At the HSE06 on r2SCAN geometries level, an extra Co atom in amorphous GeSe (charge +1, mean over cells) (remark: not checked against measurements; a learned potential made the glass; charge or spin leaves the guest in some cells; an electronic state is unsure) shows a ΔE‡ for 10 Å migration from the lowest-energy site of 1.05 eV.
At the HSE06 on r2SCAN geometries level, an In atom (bonded to 6 O and 1 H; to 6 O without the defect; 2.32 Å from the defect) at interstitial H (charge -1; as H on metal; nearest metals Zn at 1.7 Å, Ga at 2.0 Å, In at 2.2 Å, In at 2.3 Å and Zn at 2.9 Å) in amorphous In-Ga-Zn oxide (In:Ga:Zn = 2:3:1) (remark: such values missed their lab check, which had only other elements; a learned potential made the glass; usually not the lowest form at this charge) shows a ¹¹⁵In nuclear quadrupole coupling constant (C_Q) of -286 MHz.
At the r2SCAN+rVV10 level, a Si atom (bonded to H and 3 C) of intact adsorbed SiHMe3 on clean (100) facet of the cubic polymorph of TaN (distorted structure) (adsorbed at a surface density of 0.65 × 10¹⁴ per cm²) (remark: the thin slab distorts; the surface is metastable, as it has a lower form; at best metastable, as a reacted form is lower) shows a bond length d(Si-H) of 1.51 Å, a bond length d(Si-C) of 1.86 Å and a height above the topmost non-hydrogen atom of the adsorbate-free surface of 2.6 Å.
At the DFT-r2SCAN level, V_O near an interface of Hf₀.₅Zr₀.₅O₂/SiO₂/Si(001) (interface 4 (bottom Si(001) face against a-SiO₂), d = 2.2 Å into the SiO₂, site bonded to 2 Si atoms) (remark: one site in one model; one charge is only metastable; a nearby site is lower; a lower state of another sort isn't counted; the same calculation in HSE06 missed its lab check) shows an E(+2/+1) − EV, with EV of Si of -1.01 eV.